Within r2SCAN+rVV10, the reaction Si-Si + HCl → Si-Cl + H-Si of one molecule with one Si-Si bond in a-SiO_x with x = 1.5 (simulation cell: Si44O66) (at one 2.42 Å bond picked for a low product, with the attacked Si bonded to 2 O and 2 Si, and the leaving Si to 2 O and 2 Si at angles of 102°, 111° and 117° to the bond, with the molecule beside it, before it reacts) (remark: the glass is a bond-switching model) is found to have a distance from the attacked Si to the leaving Si of 2.42 Å, a distance from the attacked Si to the molecule's Cl of 6.09 Å, a distance from the molecule's Cl to the transferred H of 1.31 Å and a distance from the leaving Si to the transferred H of 6.29 Å.